{"formula": "Hf2PtCu", "sg": "P4/mmm", "case": "(110) surface, 7.0 Å film", "xc": "optB88-vdW", "electronic DOS in a window of about ±0.2 eV centered on the Fermi energy [states/eV per atom]": 1.089}
{"formula": "(100) TiWO4 surface", "sg": "I-4m2", "case": "7.8 Å thin film", "xc": "WC", "remark": "doubtful", "electronic DOS in a window of about ±0.2 eV centered on the Fermi energy [states/eV per atom]": 0.129}